Calculated properties

## orthorhombic Al6CoRu3Fe2 [Amm2]
r²SCAN results
average distance between Ru and its 8 nearest neighbours: 2.555 Å

## rhombohedral ZnPd2CoSc4 [R-3m]
HSE results
density of electronic states g(E) within roughly 0.4 eV on either side of the Fermi level: 0.459 states/eV per atom

## tetragonal La2H5 (110) surface [I4_1/amd], 7.8 Å thin film
r²SCAN results
calculated E_gap: 0.0 eV

## rhombohedral MnCoO3 [R-3], neutral Mn self-interstitial, 40-atom supercell, referenced to the pure elements
r²SCAN+rVV10 results
remark: doubtful: it includes the strain energy of another functional's geometry
defect formation energy: 1.0 eV

## RuIrCo [I4mm], In substituting for Ru, 1 in 9
HSE results
remark: doubtful: the cells may be in different spin or electronic states, so their differences needn't come from the stated change
density of electronic states g(E) within roughly 0.4 eV on either side of the Fermi level: 0.554 states/eV per atom
spin polarization around the Fermi energy: -0.83 %
total magnetization of the cell: 19.64 μ_B

## tetragonal AlRh2Mg2 [P4/mbm], neutral Mg vacancy, 40-atom supercell, referenced to the pure elements
SOGGA results
remark: doubtful: it includes the strain energy of another functional's geometry
defect formation energy: 2.8 eV

## tetragonal CaSrGe (100) surface [P4/nmm], 12.2 Å thin film
HSE results
calculated minimum direct band gap: 0.516 eV

## monoclinic Sn3Cu4AgNi4 [Cm], Al at the Sn position (next to 2 Ag, 6 Cu and 4 Ni), 1/9 substitution
GGA-PBEsol results
density of electronic states g(E) within roughly 0.4 eV on either side of the Fermi level: 0.497 states/eV per atom

## monoclinic LaKGeS4 [P2_1], neutral La vacancy, 28 atoms/cell
r²SCAN results
total magnetization of the cell: 1 μ_B
largest atomic spin magnetic moment: 0.110 μ_B

## Ga2CuAsTe2, (100) thin film, film thickness ~10 Å, plane indexed on the ordered lattice, P replacing the outermost As atoms
HISS results
calculated minimum direct band gap: 0.661 eV

## rhombohedral Al3Pd4Ti [R-3m], Zn at the Al position (site 1 of 2), 1/12 substitution
AM05 results
remark: doubtful: it includes the strain energy of another functional's geometry
substitution energy E_sub: 0.6 eV

## As5P [Aem2]
LDA results
remark: without LO-TO splitting
ω_max(Γ): 337 cm^-1

## Ba2CuO3 [Immm], Sc substituting for Cu, 1 in 5
r²SCAN+SOC results
remark: doubtful: a missing or small moment may come from starting with too little spin, or none
density of electronic states g(E) within roughly 0.4 eV on either side of the Fermi level: 0.163 states/eV per atom

## orthorhombic ZnCd2S2Te (010) surface [Imm2], 8.4 Å thin film
r²SCAN results
ionization energy: 5.3 eV

## tetragonal Bi2Fe [I4/mcm], Sn at the Bi position, 1/16 substitution
LDA results
density of electronic states g(E) within roughly 0.4 eV on either side of the Fermi level: 0.994 states/eV per atom
spin polarization around the Fermi energy: -51.87 %
largest atomic spin magnetic moment: 2.210 μ_B

## Zr3Se4Te2, atomically thin sheet
r²SCAN results
cell length a: 3.887 Å
b lattice parameter: 20.14 Å
vertical height h between the lowest and highest atoms: 3.751 Å

## monoclinic AlIn3N2As2 [Cm]
HSE results
density of electronic states g(E) within roughly 0.2 eV on either side of the Fermi level: 0.099 states/eV per atom

## tetragonal Bi4ZnMgSr2 (100) surface [I-4m2], 11.4 Å thin film
r²SCAN results
remark: doubtful
workfunction: 3.9 eV

## tetragonal ZnCd4SeTe4 (100) surface [I-4m2], 6.7 Å thin film
HSE results
calculated E_gap: 2.1 eV

## rhombohedral SnCd4S4Se [R3m]
PET-OMat-S (machine-learned potential) results
shear modulus (VRH average): 28.77 GPa
VRH-averaged elastic modulus E: 74.74 GPa
elastic modulus C11: 98.72 GPa
elastic modulus C12: 42.74 GPa
elastic modulus C13: 43.18 GPa
elastic modulus C33: 101.5 GPa

## monoclinic LiSeAsS [Cm], Si at the As position, 1/8 substitution
GGA-PBEsol results
calculated electronic gap between occupied and empty levels: 0.000 eV

## hexagonal Cu3Ir [P6_3/mmc], neutral interstitial C, copper-rich, 24 atoms/cell
r²SCAN-L results
remark: doubtful: it includes the strain energy of another functional's geometry
defect formation energy: 1.1 eV

## trigonal Zn3MgS2Te2 [P3m1], Al at the Mg position (next to 3 S and 1 Te), 1/6 substitution
r²SCAN results
remark: doubtful: the k-mesh, or the interpolation on it, may be too coarse
average nearest-neighbor distance at the 4-coordinate dopant site: 2.436 Å

## Sc2ZnAl3 [R-3m]
r²SCAN results
density of electronic states g(E) within roughly 0.4 eV on either side of the Fermi level: 0.626 states/eV per atom